First-principles data

- SnGeS2 [Cm], (0 1 0) surface plane, 7.9 Å film: PBE ionization potential 4.77 eV
- BaCaZr2O6 [Imm2], (1 0 0) surface plane, 11.8 Å film: PBE (remark: doubtful: the cells may differ in a second way, such as a distortion that only some of them made, so their differences needn't come from the stated change) ionization potential 5.40 eV
- Sc2In2AlN5 [Imm2], (0 1 0) surface plane, 6.9 Å film: PBE ionization potential 4.15 eV
- theta-alumina, (1 0 0) surface plane, 5.8 Å film: PBEsol ionization potential 7.03 eV